r2SCAN gives an O atom (neighbours Zn at 1.95 Å (which has 4 O), Zn at 1.98 Å (4 O), In at 2.09 Å (5 O), In at 2.24 Å (6 O)) in low-density a-InGaZnO4 (ρ = 5.24 g/cm³) (defect-free, quenched sample 6) (remark: not checked against measurements; a learned potential made the glass) an O 1s XPS binding energy shift (initial-state approximation) referenced to the mean of all O sites in the defect-free film of -0.07 eV.

r2SCAN predicts that an O atom (bonded to 1 Ga and 3 Zn; 2.91 Å from the defect) at an O vacancy (charge 0; the missing O was bonded to 2 Ga and 1 Zn; nearest metals Ga at 1.6 Å, Ga at 1.6 Å, Zn at 2.9 Å, Zn at 3.4 Å and Zn at 3.4 Å) in amorphous GaZnO_x (Ga/Zn = 1/2) (remark: not checked against measurements; a learned potential made the glass; includes a lasting rearrangement of the glass; with the core hole its sign may differ) has an O 1s XPS binding energy shift (initial-state approximation) referenced to the mean of all O sites in the defect-free film of 0.22 eV and an O 1s binding energy shift without final-state effects, relative to the same atom in the absence of the defect of -0.11 eV.

r2SCAN predicts that an O atom (bonded to 2 In and 2 Zn; 3.39 Å from the defect) at interstitial H (charge +1; as a hydroxyl; nearest metals Zn at 2.5 Å, Zn at 2.6 Å, Zn at 2.6 Å, Zn at 2.9 Å and Zn at 3.0 Å) in amorphous indium gallium zinc oxide with an atomic ratio of In:Ga:Zn = 1:1:2 (remark: not checked against measurements; a learned potential made the glass; includes a lasting rearrangement of the glass; without the cell's charged background, about 0.2 eV higher per unit of positive charge; with the core hole its sign may differ) has an O 1s XPS binding energy shift (initial-state approximation) referenced to the mean of all O sites in the defect-free film of 0.29 eV and an O 1s binding energy shift without final-state effects, relative to the same atom in the absence of the defect of 0.18 eV.

r2SCAN predicts that an O atom (bonded to 3 Ga; 3.41 Å from the defect) at interstitial H (charge -1; as H on metal; nearest metals Ga at 1.6 Å, Ga at 2.2 Å, Ga at 2.5 Å, Ga at 2.6 Å and Ga at 3.2 Å) in amorphous Ga2O3 (remark: not checked against measurements; a learned potential made the glass; usually not the lowest form at this charge; includes a lasting rearrangement of the glass; without the cell's charged background, about 0.2 eV higher per unit of positive charge; with the core hole its sign may differ) has an O 1s XPS binding energy shift (initial-state approximation) referenced to the mean of all O sites in the defect-free film of -0.33 eV and an O 1s binding energy shift without final-state effects, relative to the same atom in the absence of the defect of -0.77 eV.

r2SCAN gives an O atom (bonded to 2 In and 1 Ga; 3.27 Å from the defect) at an O vacancy holding two H (charge 0; as two H on metals; the missing O was bonded to 4 In; nearest metals In at 2.1 Å, In at 2.2 Å, In at 2.6 Å, In at 2.6 Å and In at 3.3 Å) in amorphous indium gallium zinc oxide with an atomic ratio of In:Ga:Zn = 4:2:3 (remark: not checked against measurements; a learned potential made the glass; with the core hole its sign may differ) an O 1s XPS binding energy shift (initial-state approximation) referenced to the mean of all O sites in the defect-free film of -0.20 eV and an O 1s binding energy shift without final-state effects, relative to the same atom in the absence of the defect of 0.16 eV.

r2SCAN predicts that an O atom (bonded to 3 Ga; 2.60 Å from the defect) at interstitial H (charge -1; as H on metal; nearest metals Ga at 1.5 Å, Zn at 1.7 Å, Ga at 2.9 Å, Ga at 3.3 Å and Ga at 3.4 Å) in amorphous indium gallium zinc oxide with an atomic ratio of In:Ga:Zn = 1:4:1 (remark: not checked against measurements; a learned potential made the glass; usually not the lowest form at this charge; without the cell's charged background, about 0.2 eV higher per unit of positive charge; with the core hole its sign may differ) has an O 1s XPS binding energy shift (initial-state approximation) referenced to the mean of all O sites in the defect-free film of 0.13 eV and an O 1s binding energy shift without final-state effects, relative to the same atom in the absence of the defect of 0.01 eV.

r2SCAN gives an O atom (bonded to 2 Ga and 1 Zn; 2.50 Å from the defect) at interstitial H (charge -1; as a hydroxyl; nearest metals Zn at 2.4 Å, Zn at 2.4 Å, Zn at 2.4 Å, Ga at 2.9 Å and Zn at 2.9 Å) in amorphous GaZnO_x (Ga/Zn = 1/5) (remark: not checked against measurements; a learned potential made the glass; metals trap two of the electrons, and in HSE06 such forms are almost never as stable as charge +1; without the cell's charged background, about 0.2 eV higher per unit of positive charge; with the core hole its sign may differ) an O 1s XPS binding energy shift (initial-state approximation) referenced to the mean of all O sites in the defect-free film of 0.35 eV and an O 1s binding energy shift without final-state effects, relative to the same atom in the absence of the defect of 0.16 eV.

r2SCAN gives an O atom (bonded to 2 Ga and 2 Zn; 2.97 Å from the defect) at an O vacancy holding two H (charge 0; as two H on metals; the missing O was bonded to 1 In, 1 Ga and 2 Zn; nearest metals Zn at 1.7 Å, Ga at 1.9 Å, Zn at 2.3 Å, In at 2.4 Å and Zn at 3.5 Å) in amorphous indium gallium zinc oxide with an atomic ratio of In:Ga:Zn = 1:3:2 (remark: not checked against measurements; a learned potential made the glass; with the core hole its sign may differ) an O 1s XPS binding energy shift (initial-state approximation) referenced to the mean of all O sites in the defect-free film of 0.86 eV and an O 1s binding energy shift without final-state effects, relative to the same atom in the absence of the defect of -0.08 eV.

r2SCAN predicts that an O atom (bonded to 3 In and 1 Ga; 3.51 Å from the defect) at interstitial H (charge +1; as a hydroxyl; nearest metals Ga at 2.4 Å, In at 2.7 Å, Ga at 2.8 Å, In at 2.9 Å and In at 3.1 Å) in amorphous InGaO_x (In/Ga = 1/1) (remark: not checked against measurements; a learned potential made the glass; includes a lasting rearrangement of the glass; without the cell's charged background, about 0.2 eV higher per unit of positive charge; with the core hole its sign may differ) has an O 1s XPS binding energy shift (initial-state approximation) referenced to the mean of all O sites in the defect-free film of 0.82 eV and an O 1s binding energy shift without final-state effects, relative to the same atom in the absence of the defect of 0.07 eV.

r2SCAN predicts that an O atom (neighbours In at 2.03 Å (which has 6 O), In at 2.06 Å (5 O), In at 2.16 Å (6 O)) in amorphous In-Ga-Zn oxide (In:Ga:Zn = 2:1:1) (defect-free, quenched sample 4) (remark: not checked against measurements; a learned potential made the glass) has an O 1s XPS binding energy shift (initial-state approximation) referenced to the mean of all O sites in the defect-free film of -0.43 eV.

r2SCAN gives an O atom (bonded to 4 In and 1 Ga; 2.63 Å from the defect) at interstitial H (charge -1; as H on metal; nearest metals Ga at 1.7 Å, In at 1.7 Å, Ga at 2.6 Å, In at 2.9 Å and In at 3.4 Å) in amorphous InGaO_x (In/Ga = 3/1) (remark: not checked against measurements; a learned potential made the glass; usually not the lowest form at this charge; includes a lasting rearrangement of the glass; without the cell's charged background, about 0.2 eV higher per unit of positive charge; with the core hole its sign may differ) an O 1s XPS binding energy shift (initial-state approximation) referenced to the mean of all O sites in the defect-free film of 0.17 eV and an O 1s binding energy shift without final-state effects, relative to the same atom in the absence of the defect of 0.12 eV.

r2SCAN predicts that an O atom (bonded to 1 In and 2 Ga; 3.54 Å from the defect) at an O vacancy holding one H (charge -1; as H on metal; the missing O was bonded to 1 Ga and 3 Zn; nearest metals Zn at 1.7 Å, Zn at 1.8 Å, Zn at 2.3 Å, Ga at 2.8 Å and In at 3.5 Å) in amorphous indium gallium zinc oxide with an atomic ratio of In:Ga:Zn = 1:2:1 (remark: not checked against measurements; a learned potential made the glass; metals trap two of the electrons, and in HSE06 such forms are almost never as stable as charge +1; without the cell's charged background, about 0.2 eV higher per unit of positive charge; with the core hole its sign may differ) has an O 1s XPS binding energy shift (initial-state approximation) referenced to the mean of all O sites in the defect-free film of -0.76 eV and an O 1s binding energy shift without final-state effects, relative to the same atom in the absence of the defect of 0.09 eV.

r2SCAN gives an O atom (bonded to 1 Ga and 3 Zn; 2.75 Å from the defect) at an O vacancy holding one H (charge +1; as H on metal; the missing O was bonded to 1 In, 1 Ga and 1 Zn; nearest metals Ga at 1.8 Å, In at 2.0 Å, Zn at 2.8 Å, In at 3.4 Å and Zn at 3.7 Å) in amorphous indium gallium zinc oxide with an atomic ratio of In:Ga:Zn = 5:1:6 (remark: not checked against measurements; a learned potential made the glass; without the cell's charged background, about 0.2 eV higher per unit of positive charge; with the core hole its sign may differ) an O 1s XPS binding energy shift (initial-state approximation) referenced to the mean of all O sites in the defect-free film of 0.39 eV and an O 1s binding energy shift without final-state effects, relative to the same atom in the absence of the defect of 0.14 eV.

r2SCAN predicts that an O atom (bonded to 1 Ga and 2 Zn; 2.89 Å from the defect) at an O vacancy holding one H (charge -1; as H on metal; the missing O was bonded to 1 Ga and 3 Zn; nearest metals Ga at 1.8 Å, Zn at 1.9 Å, Zn at 2.2 Å, Zn at 2.6 Å and Zn at 3.3 Å) in amorphous indium gallium zinc oxide with an atomic ratio of In:Ga:Zn = 1:3:6 (remark: not checked against measurements; a learned potential made the glass; metals trap two of the electrons, and in HSE06 such forms are almost never as stable as charge +1; without the cell's charged background, about 0.2 eV higher per unit of positive charge; with the core hole its sign may differ) has an O 1s XPS binding energy shift (initial-state approximation) referenced to the mean of all O sites in the defect-free film of -0.18 eV and an O 1s binding energy shift without final-state effects, relative to the same atom in the absence of the defect of 0.13 eV.

r2SCAN gives an O atom (bonded to 2 In and 1 Ga; 2.47 Å from the defect) at interstitial H (charge -1; as H on metal; nearest metals In at 1.9 Å, In at 2.0 Å, Ga at 2.8 Å, Ga at 3.0 Å and In at 3.5 Å) in amorphous In-Ga-Zn oxide (In:Ga:Zn = 3:2:1) (remark: not checked against measurements; a learned potential made the glass; the structure isn't a minimum in HSE06; usually not the lowest form at this charge; without the cell's charged background, about 0.2 eV higher per unit of positive charge; with the core hole its sign may differ) an O 1s XPS binding energy shift (initial-state approximation) referenced to the mean of all O sites in the defect-free film of -0.30 eV and an O 1s binding energy shift without final-state effects, relative to the same atom in the absence of the defect of -0.27 eV.

r2SCAN gives an O atom (neighbours Ga at 1.86 Å (which has 4 O), Ga at 1.90 Å (5 O), In at 2.14 Å (6 O)) in amorphous indium gallium zinc oxide with an atomic ratio of In:Ga:Zn = 2:2:1 (defect-free, quenched sample 6) (remark: not checked against measurements; a learned potential made the glass) an O 1s XPS binding energy shift (initial-state approximation) referenced to the mean of all O sites in the defect-free film of 0.06 eV.